| formula | theory | remark | result |
|---|---|---|---|
| Σ13(134) grain boundary in Cu with S in hole 1 and C in hole 2 and O for its roomy atom | PET-MAD (a learned potential, grain ang: 16, relaxed ang: 12) | - | ΔE$_{seg}$ per defect -0.727 eV; interfacial energy of the grain boundary -0.157 J/m^2; grain boundary expansion 1.22 angstrom |
| O$_{2}$ on a one-atom-thick Au overlayer on Nb(110) (strained by +8%, no coadsorbates) | PET-MAD (a learned potential, free layers: 2, layers: 4) | - | E$_{act}$ (O$_{2}$ diss.) 0.00 eV; O$_{2}$ dissociative adsorption energy E$_{ads}$ -7.56 eV |
| Σ5(310) grain boundary in Cu (structure 2) | DFT (r2SCAN) | - | interfacial energy of the grain boundary 1.28 J/m^2; grain boundary expansion 0.283 angstrom; specific grain boundary resistance 0.2059 fΩ m² |
| Rh Σ3(111) with substitutional P at one expanded and one compressed GB site in a cell of 2 times the boundary area | PET-MAD (a learned potential) | - | ΔE$_{seg}$ per defect -0.951 eV; interfacial energy of the grain boundary -2.38 J/m^2; grain boundary expansion 1.73 angstrom |
| O/Al/Re/Al(111) | HSE06 (our DFT code, free layers: 2, k points: 12, layers: 4) | may be unconverged | work function at 1/4 ML relative to the clean surface 0.61 eV |
| a Σ13(320) grain boundary in Mo with S in hole 3 and S for its tight atom | DFT (r2SCAN) | - | ΔE$_{seg}$ per defect -2.03 eV; interfacial energy of the grain boundary 0.148 J/m^2; grain boundary expansion 0.920 angstrom; specific grain boundary resistance 1.221 fΩ m² |
| B hopping along Si²⁺-N(for O)-C(for Si⁴⁺) at a Si(001)/SiO2 interface, model A (across 21: Si-O-Si 148°) | PET-MAD (a learned potential) | - | energy change ΔE of the diffusion jump -0.664 eV; energy barrier for the hop 1.80 eV |
| Ru grain boundary on (21$\bar{3}$0) with interstitial hole 1 occupied by C | PET-MAD (a learned potential) | - | ΔE$_{seg}$ per defect -1.23 eV; interfacial energy of the grain boundary 0.861 J/m^2; grain boundary expansion 0.320 angstrom |
| O$_{2}$/W(110) system at 3/4 ML O precoverage | BEEF-vdW (Quantum ESPRESSO) | may be unconverged | Φ before O$_{2}$ adsorption 6.18 eV |
| Sb-for-Ge substitution at plane 4, site 3 (1 Ge + 3 Si coordination) in a-Ti$_{0.50}$(Si,Ge)0.50-on-Si$_{0.5}$Ge$_{0.5}$ contact sample 4 | r²SCAN (VASP, relaxed, force limit: 0.01, spin orbit: False) | - | energy of segregation from the bulk -0.408 eV; change in electron Schottky barrier height -0.475 eV; extra volume due to the impurity atom 10.5 Å³ |
| S_Ge defect at film site 15 of the a-Ti$_{0.50}$(Si,Ge)0.50/Si$_{0.5}$Ge$_{0.5}$ contact (coordinated by 5 Ti and 1 Ge, wide sample 7) | a tunnelling model on r²SCAN (VASP, relaxed, force limit: 0.01) | - | log base 10 of the area-specific contact resistance in Ω cm² -8.74 |
| O/Sc(0001) adsorption system | the mean of r²SCAN and BEEF-vdW | - | E$_{ad}$ of O at 1/4 ML coverage -6.50 eV; incremental adsorption energy of O from 1/4 to 1/2 ML coverage -6.46 eV; differential O adsorption energy from 1/2 to 1 ML -6.43 eV; work function at 1/4 ML relative to the clean surface 0.053 eV; vertical vibrational frequency of oxygen at a coverage of 1/4 monolayer 283 cm^-1; ΔE for exchanging the top two layers in the presence of oxygen 0.00 eV/atom |
| Cu Σ9(114) GB with S segregated to the spacious substitutional site | LDA (Quantum ESPRESSO, on a learned potential's structure) | - | ΔE$_{seg}$ per defect -0.178 eV; interfacial energy of the grain boundary 0.704 J/m^2 |
| oxygen adsorbed on Ru(0001) strained by +6% | HSE06 (our DFT code) | - | E$_{ad}$ of O at 1/4 ML coverage -3.08 eV; incremental adsorption energy of O from 1/4 to 1/2 ML coverage -2.19 eV; differential O adsorption energy from 1/2 to 1 ML -2.01 eV; work function at 1/4 ML relative to the clean surface 0.37 eV |
| oxygen adsorbed on Ni(111) strained by +4% | PET-MAD (a learned potential) | - | E$_{ad}$ of O at 1/4 ML coverage -3.76 eV; incremental adsorption energy of O from 1/4 to 1/2 ML coverage -3.00 eV; differential O adsorption energy from 1/2 to 1 ML -1.44 eV; vertical vibrational frequency of oxygen at a coverage of 1/4 monolayer 496 cm^-1 |
| SiH(OH) insertion into H$_{3}$Si-PH$_{2}$ | r²SCAN (PySCF) | - | complex binding energy 49.84 kJ/mol; energy of the insertion transition state relative to the free reactants -12.40 kJ/mol; reaction energy E$_{rxn}$ -193.80 kJ/mol |
| a (10-15) grain boundary in Ru with S in hole 3 and O for its roomy atom and C for its tight atom | PET-MAD (a learned potential) | - | ΔE$_{seg}$ per defect -0.792 eV; interfacial energy of the grain boundary 0.527 J/m^2; grain boundary expansion 0.956 angstrom |
| C-decorated Σ19(116) Cu grain boundary (boundary model 2, interstitial site 1) | PET-MAD (a learned potential) | - | ΔE$_{seg}$ per defect -0.23 eV; interfacial energy of the grain boundary 0.729 J/m^2; grain boundary expansion 0.285 angstrom |
| Se-for-Ge substitution at plane 5, site 4 (3 Ge + 1 Si coordination) in a-Ti$_{0.33}$(Si,Ge)0.67-on-Si$_{0.5}$Ge$_{0.5}$ contact sample 4 | r²SCAN (VASP, relaxed) | - | energy of segregation from the bulk -0.309 eV; change in electron Schottky barrier height -0.261 eV; extra volume due to the impurity atom 7.27 Å³ |
| oxygen on a monolayer of Ru on Cu on Ag(111) at -4.5% strain | PET-MAD (a learned potential) | - | E$_{ad}$ of O at 1/4 ML coverage -4.44 eV; incremental adsorption energy of O from 1/4 to 1/2 ML coverage -3.97 eV; differential O adsorption energy from 1/2 to 1 ML -3.06 eV; vertical vibrational frequency of oxygen at a coverage of 1/4 monolayer 492 cm^-1 |
| O$_{2}$ on the bare Co(0001) surface strained by +6% | r²SCAN (VASP, k points: 12) | - | E$_{act}$ (O$_{2}$ diss.) 0.00 eV; O$_{2}$ dissociative adsorption energy E$_{ads}$ -5.90 eV; Φ before O$_{2}$ adsorption 4.54 eV |
| Σ = 5 (310) CSL boundary in Mo containing one tight-site vacancy per 2-fold cell | LDA (SIESTA, unrelaxed, basis: double-ζ polarised) | - | specific grain boundary resistance 0.8739 fΩ m² |
| Si hopping along Si⁰-Ge(for Si³⁺)-O at a Si(001)/SiO2 interface, model A (entry 1: Si-Si 2.39 Å, Si-O-Si 118°) | hybrid DFT (HSE06) | - | formation energy referenced to the atom in crystalline Si 3.58 eV; energy change ΔE of the diffusion jump -0.330 eV; energy barrier for the hop 1.22 eV |
| In in a void of the film (site 3, with 4 Ti, 3 Ge and 3 Si as neighbours) at a contact of amorphous Ti0.50(Si,Ge)0.50 on Si0.5Ge0.5, sample 17 | r²SCAN (VASP, relaxed) | - | energy of segregation from the bulk -1.75 eV; change in electron Schottky barrier height -0.0196 eV; extra volume due to the impurity atom 3.73 Å³ |
| Sb substituting for Si in plane 3 (site 4, 4 Si neighbors) at the a-Ti$_{0.50}$Si$_{0.50}$/Si interface, sample 14 | a tunnelling model on r²SCAN (VASP, relaxed) | - | log base 10 of the area-specific contact resistance in Ω cm² -9.33 |
| wide sample 6 of the contact of amorphous Ti$_{0.50}$Si$_{0.50}$ on silicon with Si replaced by As at plane 4, site 6 (4 Si neighbours) | HSE06 + spin-orbit coupling | - | energy of segregation from the bulk -0.555 eV; change in electron Schottky barrier height -0.416 eV |
| sulfur migration via the Si¹⁺-O-Si⁴⁺ route in Si(110)/SiO$_{2}$ interface model D (across path 16, ∠Si-O-Si = 140°) | PET-MAD (a learned potential) | - | energy change ΔE of the diffusion jump 1.53 eV; energy barrier for the hop 1.85 eV |
| Ge hopping along Ge(for Si¹⁺)-O-Si³⁺ at a Si(110)/SiO2 interface, model G (across 28: Si-O-Si 150°) at -2.0% strain | hybrid DFT (HSE06) | - | formation energy referenced to the atom in crystalline Si 3.11 eV; energy change ΔE of the diffusion jump 2.16 eV |
| P hopping along O-Si⁴⁺-O in amorphous SiO2, model A (around 128: Si-O-Si 156° and 150°) | PET-MAD (a learned potential) | - | formation energy referenced to the atom in crystalline Si 4.25 eV; energy change ΔE of the diffusion jump -0.463 eV |
| a Σ5(310) grain boundary in Co with Si in hole 1 | PET-OMATPES (a learned potential) | - | ΔE$_{seg}$ per defect -0.655 eV; interfacial energy of the grain boundary 0.909 J/m^2; grain boundary expansion 0.637 angstrom |
| a Σ17(410) grain boundary in Cu with O for its roomy atom | PET-MAD (a learned potential) | - | ΔE$_{seg}$ per defect -0.809 eV; interfacial energy of the grain boundary 0.465 J/m^2; grain boundary expansion 0.860 angstrom |
| Ge-site Ga impurity in the amorphous overlayer of the Ti$_{0.50}$(Si,Ge)0.50/Si$_{0.5}$Ge$_{0.5}$ contact (wide sample #3, site #15, neighbors Ti ×6, Ge ×1, Si ×1) | DFT (r2SCAN) | - | extra volume due to the impurity atom -0.799 Å³; remaining energy difference once the dopant is removed 0.0011 eV; abs(ΔV) remaining after removal of the dopant 0.070 Å³ |